Q: What does DFT (PBEsol) give for KCrAs2O7 in C2 (-3% biaxial strain in the (001) plane) (remark: doubtful: the cells may differ in a second way, such as a distortion that only some of them made, so their differences needn't come from the stated change)?
A: The largest single-site spin moment (m_max) is 2.755 μB, the E(ε) − E(0) is 5.776 meV per atom and the average in-plane stress (tensile positive) is -1.465 GPa.